{"formula": "CsRbLi2I4", "sg": "Imm2", "xc": "DFT (r2SCAN)", "average bond length from Rb to its 16 closest atoms [Å]": 4.317}